Crystal & Theory & Shortest distance across [Å] & Interface dipole [eV] \\
\hline
Pa-3 PdAs2(100) on P63mc AlN(10-10) & r2SCAN+rVV10 & 1.93 & 1.08 \\